formula, functional, work of separation per unit area [J/m²], minimum distance across the interface d_min [Å], contact potential difference [eV]
ZrSiSe(001) [P4/nmm] grown on TaO₂(110) [P4₂/mnm], r2SCAN+rVV10, 0.46, 2.47, 0.64
CoGe(110) [C2/m] grown on TiSi₂(010) [Fddd], r2SCAN+rVV10, 3.85, 2.24, 0.53